Calculated properties

## luzonite Ga0.75Al0.25As, sodium dopant on a gallium site, an ordered alloy
DFT (r2SCAN) results
Bader charge of the Na atom in charge state 0: 0.79 e
Bader charge of the Na atom in charge state -1: 0.79 e
Bader charge of the Na atom in charge state -2: 0.78 e